Simulation summary

K2TcI2Br4 [No. 12] by r2SCAN+rVV10 -> K 3p PDOS per atom integrated over occupied states 6.0, normalized first moment of the occupied K 3p projected density of states about the VBM -12.51 eV, Tc 4d PDOS per atom integrated over occupied states 5.4, normalized first moment of the occupied Tc 4d projected density of states about the VBM -2.64 eV, I 5p PDOS per atom integrated over occupied states 5.4, normalized first moment of the occupied I 5p projected density of states about the VBM -1.12 eV
NbZnGa2 [I-4m2] by DFT (r2SCAN) -> reflectance at 450 nm 47 %, reflectance at 550 nm 43 %, reflectance at 633 nm 44 %, reflectance at 650 nm 44 %
CaNb4O11 [No. 182] by DFT (r2SCAN) -> hole effective mass in the ab plane 2.2 mₑ, mh* along c 8.1 mₑ
YCrTeO6 [No. 163] by r2SCAN+U -> EFG tensor eigenvalue Vzz for Y -3.44 ×10²¹ V/m², asymmetry parameter η of the Y EFG tensor 0.00, EFG tensor eigenvalue Vzz for Cr 0.89 ×10²¹ V/m², asymmetry parameter η of the Cr EFG tensor 0.02, magnitude of e²qQ/h at the Cr site 3.23 MHz, highest zero-field quadrupole resonance frequency of the Cr nuclei 1.61 MHz
C10H14CdN4O4 [No. 2] by r2SCAN+rVV10 shifted to the HSE06 gap -> index of refraction at 56° to the b-axis for a wavelength of 589 nm 1.52, RI at 589 nm (30° from the c axis) 1.75, principal refractive index at 589 nm (38° from a) 1.78
Sc3PdGa3Ge2 [No. 189] by DFT (r2SCAN) -> Sc 3d PDOS at EF (states/eV/Sc atom) 0.67, Pd 4d PDOS at EF (states/eV/Pd atom) 0.26, Ga 4s PDOS at EF (states/eV/Ga atom) 0.065, Ga 4p PDOS at EF (states/eV/Ga atom) 0.21, Ge 4s PDOS at EF (states/eV/Ge atom) 0.040, Ge 4p PDOS at EF (states/eV/Ge atom) 0.13
ZnMnSi4O10 [No. 130] by hybrid DFT (HSE06) -> theoretical smallest direct gap 4.35 eV
CsKZnCl4 [No. 11] by r2SCAN+rVV10 -> shortest Zn–Cl bond length 2.23 angstrom, shortest K–Cl bond length 3.12 angstrom, shortest Cs–Cl bond length 3.39 angstrom